formula	space group	system	method	remark	isotropic ²⁷Al HFCC [MHz]	axial hyperfine coupling constant b of ²⁷Al with A∥ = a + 2b [MHz]
AlN	-	N_i, charge -2, spin 1/2, about Cs symmetry, nucleus: Al with 5 N at 1.90 to 1.99 Å, 1.9 Å from the atom with the most spin, mean of 2 alike	r2SCAN on HSE06 geometries	this charge is never the stable one; the isotropic part lacks core polarization	-29.2	1.98
alpha-Al2O3	R-3c	Fe on Al's site, charge 0, spin 5/2, about C3 symmetry, nucleus: Al with 6 O at 1.86 to 1.97 Å, 2.71 Å from the atom with the most spin	PBEsol on HSE06 geometries	the isotropic part lacks core polarization	0.10	0.87